DFT results

With GGA-PBE, we obtain for PbSb2O6-type CaSb2O6(11-20) (space group P-31m) (thickness t = 5.3 Å) an E_vac − E_CBM of 5.33 eV.
Calculations on the (111) surface of bcc Fe (space group Im-3m) (4.1 Å film) with EAM (force field) yield a surface energy of 2.01 J/m^2. Measurements on Fe (Im-3m) find a mean surface energy of 1.95 J/m².
Calculations on Cs3RbCl4 (space group Pm-3m) with GGA-PBEsol yield a computed band-gap energy of 4.76 eV.
Calculations on monoclinic ordered PtGe0.5Si0.5 (space group P2_1/m) with GGA-PBEsol yield a mean density of states in a window of roughly ±0.4 eV centred on E_F of 0.280 states/eV per atom.
With r²SCAN, we obtain for monoclinic ordered TiSi0.5Ge0.5(0 1 0) (space group C2/m) (thickness t = 7.3 Å) a workfunction of 4.01 eV.
With GGA-PBEsol, we obtain for a neutral Y vacancy in AlB2-type YB2 (space group P6/mmm) (24-atom cell, Y-rich) an energy of formation of 5.05 eV.
With r²SCAN, we obtain for trigonal PbSbAsO6 (space group P312) (remark: doubtful: it includes the strain energy of another functional's geometry) a mixing energy relative to PbSb2O6 and PbAs2O6 in the P-31m structure of 14.15 meV/atom.
With HSE03, we obtain for ScGaZnO4 (space group R3m) a computed band-gap energy of 3.97 eV.